Computed values

[r2SCAN+rVV10] a free-standing (101) film of 6 cation layers cut from polar orthorhombic (Pmn21) HfO2, indexed on a 3.4 × 5.1 × 3.8 Å cell, bare, faces named by its polarization as cut (remark: not checked against measurements; the film left that phase as it relaxed, and what it became depends on the search): ⟨M–O⟩ bond length of 2-coordinated O at the positive polar (P⁺) termination = 2.02 angstrom, mean QTAIM charge of O with 2 nearest-neighbour cations at the polarisation's positive face = -1.27 e, ⟨M–O⟩ bond length of 3-coordinated O at the positive polar (P⁺) termination = 2.05 angstrom, mean QTAIM charge of O with 3 nearest-neighbour cations at the polarisation's positive face = -1.28 e, ⟨M–O⟩ bond length of 4-coordinated O at the positive polar (P⁺) termination = 2.23 angstrom, mean QTAIM charge of O with 4 nearest-neighbour cations at the polarisation's positive face = -1.36 e
[r2SCAN+rVV10] slab model of the tetragonal Hf₀.₅Zr₀.₅O₂ (001) surface (P42/nmc, free-standing, 2 cation layers), indexed on a 3.6 × 3.6 × 5.2 Å cell, Hf and Zr in alternate planes, in-plane lattice relaxed, with areas as cut, bare, held to its symmetry (remark: not checked against measurements; keeps its phase only while its symmetry is held): average bond length of 2-fold coordinated surface O = 1.96 angstrom, average Bader charge of surface O_2c = -1.22 e, average bond length of 4-fold coordinated surface O = 2.22 angstrom, average Bader charge of surface O_4c = -1.38 e
[r2SCAN+rVV10] a free-standing (001) film of 8 cation layers cut from polar orthorhombic (Pca21) ZrO2, polar axis c, 1×2 cell, with 1 × (O²⁻ added on the positive face and O²⁻ taken off on the negative face) per 53 Å² cell (remark: not checked against measurements): average bond length d_avg of O coordinated to 2 metal atoms at the surface with negative polarization charge = 2.01 angstrom, mean QTAIM charge of O coordinated by 2 cations at the negative-polarization surface = -1.25 e, average bond length d_avg of O coordinated to 3 metal atoms at the surface with negative polarization charge = 2.17 angstrom, mean QTAIM charge of O coordinated by 3 cations at the negative-polarization surface = -1.34 e, average bond length d_avg of O coordinated to 4 metal atoms at the surface with negative polarization charge = 2.23 angstrom, mean QTAIM charge of O coordinated by 4 cations at the negative-polarization surface = -1.39 e
[r2SCAN+rVV10] a free-standing (112) film of 4 cation layers cut from anatase (I41/amd) TiO2, bare (remark: not checked against measurements): average bond length of 2-fold coordinated surface O = 1.84 angstrom, average Bader charge of surface O_2c = -1.08 e, average bond length of 3-fold coordinated surface O = 1.95 angstrom, average Bader charge of surface O_3c = -1.15 e